Calculated properties

We ran DFT (r2SCAN) on an Au5Sr7(10-1) slab [C2/m] and found that its γ_surf is 0.51 J m⁻².
We ran r²SCAN+rVV10, against HSE06's band edges on indium replacing cadmium in ordered Mg0.2Cd0.8Te [P3m1] and found that its donor ionisation energy (E_C − E_D) is 0.18 eV, its acceptor level above the VBM is 1.58 eV and its energy separation between the deepest defect level and the nearest band edge is 0.18 eV.
When In3TeSe3 [R-3] is calculated with r²SCAN+rVV10, the magnetization M is 0.00 μB per atom.
When FeCaF5 [P21/c] is calculated with r²SCAN+U, the B_0 is 56 GPa.